Computed values

MoPtNi2 (space group I4/mmm); HSE06 (remark: doubtful: it includes the strain energy of another functional's geometry); total energy with respect to the I-4m2 structure 59.46 meV/atom
Na4AuBr3 (space group Cmmm); GAM; low-frequency dielectric constant 8.8
Hf3SeS4Te (space group P1, triclinic); rVV10; electron effective mass m* 0.53 m₀
CdSnZn2Te4 (space group C2/m, monoclinic); r²SCAN+SOC (remark: doubtful: it includes the strain energy of another functional's geometry); enthalpy of formation -0.28 eV per atom
Ca2AgIn (space group P4/mmm, tetragonal); PET-OMat-S (machine-learned potential); lowest zone-center optical phonon frequency (negative if imaginary) 26.70 cm^-1
SrRu2SiP (space group I4mm, tetragonal); PET-OMat-S (machine-learned potential); enthalpy of formation -0.79 eV per atom
Hf2Pd3Ag (space group P4mm); rev-vdW-DF2; density of states N(E) averaged over approximately EF ± 0.2 eV 0.356 states/eV per atom
ordered LaIn0.5Ga0.5 (space group Fm-3m, cubic); r2SCAN; density of states N(E) averaged over approximately EF ± 0.2 eV 0.466 states/eV per atom; Fermi-surface average of vF 4.397 10⁵ m/s; direction-averaged Drude plasma frequency 3.430 eV; ⟨ρλ⟩ (orientational average) 28.46 10⁻¹⁶ Ω m²
MoSnPt2Se8 (space group P2/m, monoclinic); rMS-RPBEl (remark: doubtful: it includes the strain energy of another functional's geometry); enthalpy of formation -0.22 eV per atom
Ga4NP2As (space group I-42m, tetragonal), +5.4% shear strain between [110] and [001]; GFN1-xTB (tight binding); elastic strain energy 9.251 meV/atom; shearing stress 2.740 GPa
InGa3P3As (space group Amm2, orthorhombic); AM05; theoretical bandgap energy 0.89 eV
KSnH (space group Ama2); revTPSS; electron effective mass m* 0.47 m₀
ordered In0.5Al0.5Te (space group R-3m, rhombohedral); r2SCAN; density of states N(E) averaged over approximately EF ± 0.2 eV 0.168 states/eV per atom; Fermi-surface average of vF 7.180 10⁵ m/s; direction-averaged Drude plasma frequency 2.864 eV; basal-plane Drude plasma energy ħω_p 2.629 eV; Drude plasma energy ħω_p along the c axis 3.283 eV; ⟨ρλ⟩ (orientational average) 48.68 10⁻¹⁶ Ω m²
AuAg2Sn (space group P4/mmm, tetragonal); PET-OMat-S (machine-learned potential); K0 79 GPa
Ca2PdSn (space group P4/mmm, tetragonal); OFR2; average volume per atom 24.0 A^3/atom
hexabromodisilane (space group R-3, rhombohedral), at 2 GPa; GW (G0W0@HSE06); theoretical bandgap energy 6.68 eV
Cu2InGaSe4 (space group I-4, tetragonal), -1% uniaxial strain along [110]; SevenNet-0 (machine-learned potential) (remark: without LO-TO splitting); highest-frequency Γ mode without LO–TO splitting 208 cm^-1
Ti2PtNiSi2 (space group Pmn21); MACE-MPA-0 (machine-learned potential); K0 175 GPa
YLu2TaO7 (space group Cmcm, orthorhombic); GAM; enthalpy of formation -2.95 eV per atom
MoPd5 (space group Cmmm, orthorhombic); EAM (force field); lowest zone-center optical phonon frequency (negative if imaginary) 108.0 cm^-1
CaO4 (space group P2/m); LDA; lowest zone-center optical phonon frequency (negative if imaginary) 73.36 cm^-1
SrAl2SnSi (space group I4mm, tetragonal); PET-OMAD-S (machine-learned potential) (remark: doubtful: it relaxed to a cell whose proportions differ from the given one's by over 8%); K0 43 GPa
Ca2GeTe3 (space group P-3m1, trigonal); PBEsol; elastic constant C33 72.95 GPa; elastic constant C44 39.48 GPa; Poisson's ratio (Hill) 0.241; isotropic aggregate VP 4.045 km s⁻¹; polycrystalline transverse sound velocity 2.362 km s⁻¹; Debye temperature from elastic constants 252.3 K
Pb3Mg3Se5Te (space group P3m1, trigonal); PBEsol (remark: without LO-TO splitting); highest-frequency Γ mode without LO–TO splitting 289 cm^-1